Simulation summary

Formula & Space group & Case & Theory & Remark & Result \\
\hline
bond scission of adsorbed CH$_{3}$N that gives CH$_{2}$N* and H* on ruthenium (10$\bar{1}$5) & - & - & optB88-vdW//rev-vdW-DF2 & not checked against measurements & ΔE$_{r}$ (each adsorbed species calculated separately) -0.15 eV \\
*CH$_{3}$C(CH)OH → *CH$_{3}$C(CH)O + *H on the Al/Rh-terminated RhAl(110) facet & - & - & harmonic transition-state theory on optB88-vdW//rev-vdW-DF2 & the same calculation in rev-vdW-DF2 missed its lab check on barriers & log10 of the rate constant of the forward reaction in s⁻¹ at 200 °C 11.0; log10 of the rate constant of the forward reaction in s⁻¹ at 300 °C 11.4; log10 of the rate constant of the forward reaction in s⁻¹ at 400 °C 11.7; log10 of the reverse reaction rate per site in s⁻¹ at unit coverages and 300 °C 3.7 \\
YNiGa2 & Cmcm & r2SCAN structure, axes a < c < b & PBEsol + Boltzmann transport with a constant mean free path & the same calculation in r2SCAN missed its lab check; so anisotropic that a polycrystal's value can lie far from the mean & ordinary R$_{H}$ at 295 K (H ∥ a, low-field limit, negative if electron-like) 0.204 ×10⁻¹⁰ m³/C; ordinary low-field Hall coefficient R$_{H}$ for B ∥ b at 295 K (negative for electrons) 4.49 ×10⁻¹⁰ m³/C; R$_{H}$ (ordinary, B → 0, B ∥ c, T = 295 K, negative if electron-like) 2.68 ×10⁻¹⁰ m³/C; 295 K ordinary Hall coeff. (low field, avg. over directions, − for electrons, + for holes) 2.46 ×10⁻¹⁰ m³/C \\
4H-carborundum & P6$_{3}$mc & silicon–nitrogen defect pair ($\mathrm{Si_{C}}$–$\mathrm{N_{i}}$), 4H polytype, charge +1, on the C site with 4 Si at 1.88 to 1.90 Å, atom: N with 3 Si at 1.68 to 1.69 Å, part of the defect & r2SCAN ΔSCF & such values missed their lab check & N 1s binding energy minus that of nitrogen substituting for carbon in charge state +1 -2.51 eV; initial-state contribution to the N 1s core-level shift relative to substitutional N on the C site in charge state +1 -2.75 eV; core-hole screening contribution to the N 1s binding-energy shift with respect to substitutional N_C with charge +1 0.24 eV \\
an isolated pair of neutral Ge and La atoms & - & lowest electronic state found, the interaction energy over the bare nuclei's repulsion & scalar-relativistic r2SCAN & not checked against measurements & ratio of the interatomic potential to the unscreened nuclear Coulomb repulsion at 0.3 Å 0.120; ratio of the interatomic potential to the unscreened nuclear Coulomb repulsion at 0.35 Å 0.0951; ratio of the interatomic potential to the unscreened nuclear Coulomb repulsion at 0.4 Å 0.0751; ratio of the interatomic potential to the unscreened nuclear Coulomb repulsion at 0.45 Å 0.0592; ratio of the interatomic potential to the unscreened nuclear Coulomb repulsion at 0.5 Å 0.0478; ratio of the interatomic potential to the unscreened nuclear Coulomb repulsion at 0.6 Å 0.0323 \\
T-phase (P42/nmc) HfO$_{2}$ (001) film with 6 layers of metal ions and vacuum on both sides & - & indexed with a = 3.6 Å, b = 3.6 Å, c = 5.2 Å, coverage of 1 H$_{2}$O per 25 Å² on each surface & r2SCAN+rVV10 & not checked against measurements; the film left that phase as it relaxed, and what it became depends on the search & excess normal force per unit width per face along the 5.04 Å cell edge (positive in tension) -0.19 N/m; excess in-plane normal force per unit width per face perpendicular to the 5.04 Å cell edge (positive in tension) 0.89 N/m; absolute off-diagonal in-plane component of the excess stress tensor per face, with one axis along the 5.04 Å cell edge 1.93 N/m \\
one Ga interstitial in carbon-doped oxide (SiCOH) with a methyl-to-Si ratio of 1/3 & - & q = +2, average of the lowest-energy sites of the cells & DFT (r2SCAN) & the glass is a bond-switching model & Bader partial charge of gallium 1.43 e; net magnetic moment (spin) 1 μB \\
Lu-doped wurtzite GaN with Lu on 16.7% of cation sites & - & (0001) thin film, -3% epitaxial strain, one Ga$_{40}$Lu$_{8}$N$_{48}$ SQS supercell, lowest unconstrained path found for ferroelectric switching of 48 f.u. & DFT-PBEsol & not checked against measurements & ferroelectric switching barrier 104.9 meV per formula unit \\
gas-phase dissociative electron attachment e⁻ + Ni(MeCp)2 → Ni(MeCp)⁻ + MeCp & - & - & ωB97M-V//ωB97X-D3(BJ) & not checked against measurements; a ground state's spin is unsure & E$_{th}$ (thermochemical, 0 K) 2.80 eV \\
gaseous TiCpMe & - & name: (cyclopentadienyl)(methyl)titanium & ωB97X-D3(BJ) & - & smallest titanium–carbon internuclear separation (central atom to ligand) 2.168 Å; maximum centre-to-ligand Ti–C distance 2.406 Å; carbon–titanium–cyclopentadienyl angle 173 degrees \\
Al_Hf at the 180° domain wall on (100) in polar orthorhombic Hf$_{0.5}$Zr$_{0.5}$O$_{2}$ (space group Pca2_1) & - & with the tetragonal pattern reversed and the polar layers in register, cations ordered in planes that alternate along c, charge -1, defect at (0, 0, 0) of the non-polar parent's cell, one defect per 51 Å² of wall & HSE06 on r2SCAN+rVV10 geometries & not checked against measurements; the wall slides freely from some places; the wall is held partway through a step, so it depends on the defects' spacing; uncorrected for its images' field, which can attract the wall & E$_{bind}$ (defect–wall, positive when attractive) 0.261 eV \\
*COOH → *CO$_{2}$ + *H on the Co/Si-terminated CoSi(100) facet & - & - & harmonic transition-state theory on RPBE//rev-vdW-DF2 & - & log10 of the rate constant of the forward reaction in s⁻¹ at 200 °C 2.1; log10 of the rate constant of the forward reaction in s⁻¹ at 300 °C 4.1; log10 of the rate constant of the forward reaction in s⁻¹ at 400 °C 5.4; log10 of the reverse reaction rate per site in s⁻¹ at unit coverages and 300 °C 4.1 \\